DFT results

[HSE06] orthorhombic Ba₃Al₂As₄ [Pnma], (001) slab, outermost layer As, subsurface 2 Al, from the bulk band edges: ionization energy = 5.04 eV
[r2SCAN] Ba3In2O5F2 [I4/mmm], (001) surface, ending in F over Ba, from the bulk band edges: ionization energy = 3.40 eV